crystal; method; remark; helper's saddle energy on nitride [eV]; helper's share of the nitride's rate; helper's saddle energy on oxide [eV]; log10 of the nitride's etch rate in nm/min; log10 of the selectivity for nitride
HF + O=C(O)C(Cl)(Cl)Cl (250 °C, 3000 Pa); PySCF (B3LYP, small basis); the pressure is the additive's, beside 1,000 Pa of HF; -0.42; 0.33; 0.03; -2.03; 1.96